Pd<sub>6</sub>SnPb (Fm-3m, no. 225) | PET-OMAD-S (machine-learned potential) | bulk modulus 154 GPa
AgCd<sub>2</sub>InO<sub>4</sub> (I-42m, no. 121) | SevenNet-0+D3(BJ) (machine-learned potential) | bulk modulus 91 GPa
Al<sub>5</sub>NPAs<sub>3</sub> (Cm, no. 8) | GFN1-xTB (tight binding) | bulk modulus 70 GPa
HfZrNiS<sub>4</sub> (Cm, no. 8) | MACE-MPA-0+D3(BJ) (machine-learned potential) | bulk modulus 92 GPa